Simulation summary

Crystal	Symmetry	System	Method	Remark	Result	measured
SrPt<sub>2</sub>GaGe	P4/nmm	neutral vacancy on the platinum sublattice (4-fold site), supercell of 30 atoms	GGA-PBEsol	-	DOS within ~0.4 eV of E<sub>F</sub> 0.521 states/eV per atom	-
Nb3V8Mo	P3m1	Zr substituting for Nb (next to 4 Nb and 12 V), 1 in 9	HSE	-	DOS within ~0.4 eV of E<sub>F</sub> 0.606 states/eV per atom	-
A15 Ta<sub>3</sub>Au	-	lead atom occupying a tantalum lattice site, 1 of 24 replaced	TM	doubtful: the average over energy may be far from the value at the Fermi level itself, and can even change the other way	DOS within ~0.4 eV of E<sub>F</sub> 0.980 states/eV per atom	-
FePd<sub>5</sub>Cu<sub>6</sub>	Immm	-	GAM	-	DOS within ~0.4 eV of E<sub>F</sub> 0.620 states/eV per atom; spin polarization around the Fermi energy -44.26 %; largest atomic spin magnetic moment 3.289 μ_B	-
Eu2PtCuAl4	Pm	-	HSE	-	DOS within ~0.4 eV of E<sub>F</sub> 0.386 states/eV per atom; spin polarization around the Fermi energy 5.08 %; largest atomic spin magnetic moment 6.958 μ_B	-
ZrTi<sub>4</sub>NbN<sub>6</sub>	P3m1	neutral vacancy on the niobium sublattice, supercell of 48 atoms	r²SCAN	-	DOS within ~0.4 eV of E<sub>F</sub> 0.382 states/eV per atom	-
Sc6MnBi2	P-62m	Si substituting for Bi, 16.7% Si	r²SCAN	-	DOS within ~0.4 eV of E<sub>F</sub> 0.688 states/eV per atom	-
RhPtNiAl3	P4mm	neutral Al-on-Pt antisite, 24-atom cell	HSE	-	DOS within ~0.4 eV of E<sub>F</sub> 0.249 states/eV per atom	-
NiFe	P2/m	-	GGA-PBEsol	-	DOS within ~0.4 eV of E<sub>F</sub> 1.040 states/eV per atom; spin polarization around the Fermi energy -37.71 %; largest atomic spin magnetic moment 2.564 μ_B	Fe0.5Ni0.5 (alloy, Fm-3m): ordered moment 2.54 μB (single crystal, for Fe, 300 K, disordered, neutron scattering)
MgLaZnIn<sub>2</sub>	I-4m2	silicon atom occupying an indium lattice site, 1 of 10 replaced	GGA-PBEsol	-	DOS within ~0.4 eV of E<sub>F</sub> 0.351 states/eV per atom	-
Au<sub>3</sub>Ag<sub>7</sub>Al	P3	neutral silver antisite on the gold site, supercell of 33 atoms	GGA-PBEsol	-	DOS within ~0.4 eV of E<sub>F</sub> 0.286 states/eV per atom	-
Ru<sub>7</sub>Rh<sub>2</sub>Pt	P-6m2	silver atom occupying a ruthenium lattice site (site 3 of 4), with 14.3% silver	DFT-LDA	-	DOS within ~0.4 eV of E<sub>F</sub> 1.034 states/eV per atom	-
IrSn	P-3m1	lead atom occupying an iridium lattice site, 1 of 18 replaced	r²SCAN	-	DOS within ~0.4 eV of E<sub>F</sub> 0.405 states/eV per atom	-
YB<sub>6</sub>	Pm-3m	potassium atom occupying an yttrium lattice site, 1 of 4 replaced	N12	-	DOS within ~0.4 eV of E<sub>F</sub> 0.086 states/eV per atom	-
Pd<sub>3</sub>Cu<sub>2</sub>In	C2/m	-	SG4	-	DOS within ~0.4 eV of E<sub>F</sub> 0.308 states/eV per atom	-
Pt<sub>3</sub>SeS<sub>3</sub>Te<sub>2</sub>	P3m1	-	HSE06+D3(BJ)	-	DOS within ~0.4 eV of E<sub>F</sub> 0.225 states/eV per atom	-
MnAu<sub>5</sub>Cu<sub>2</sub>	Pbam	-	r²SCAN	-	DOS within ~0.4 eV of E<sub>F</sub> 0.301 states/eV per atom; spin polarization around the Fermi energy -12.50 %; largest atomic spin magnetic moment 4.295 μ_B	-
La<sub>2</sub>RhPtZn<sub>4</sub>	Amm2	-	HSE	-	DOS within ~0.4 eV of E<sub>F</sub> 0.389 states/eV per atom	-
IrCo<sub>2</sub>Cu<sub>2</sub>Al<sub>5</sub>	C2/m	-	SG4	-	DOS within ~0.4 eV of E<sub>F</sub> 0.478 states/eV per atom	-
La5SiTe4	I4/m	Y substituting for La (next to 2 Si and 4 Te), 1 in 20	DFT-LDA	-	DOS within ~0.4 eV of E<sub>F</sub> 0.497 states/eV per atom	-
NbIrZn	P-62m	-	GGA-PBEsol	-	DOS within ~0.4 eV of E<sub>F</sub> 0.732 states/eV per atom	-
Mg<sub>3</sub>Y<sub>2</sub>Cu	P6<sub>3</sub>/mmc	-	vdW-DF	-	DOS within ~0.4 eV of E<sub>F</sub> 1.053 states/eV per atom	-
CuGaTe<sub>2</sub>	P3m1	-	HSE	doubtful: the average over energy may be far from the value at the Fermi level itself, and can even change the other way	DOS within ~0.4 eV of E<sub>F</sub> 0.087 states/eV per atom	-
La2Pd4GaAs3	C222	Au substituting for Pd (site 3 of 3), 1 in 12	HSE	-	DOS within ~0.4 eV of E<sub>F</sub> 0.344 states/eV per atom	-